Simulation summary

DFT-PBE predicts that K4SnTe4 (P-43m) has a volume of 42.8 Å³/atom. DFT (r2SCAN) predicts that Sr2NbTiO6 (#123) has a volume of 12.6 Å³/atom. optB88-vdW predicts that NaLuO2 (#141) (+1.5% biaxial strain in the (001) plane) has a volume of 13.2 Å³/atom. DFT-PBE predicts that rhombohedral BiAlO3 (R3c) has a volume of 11.5 Å³/atom.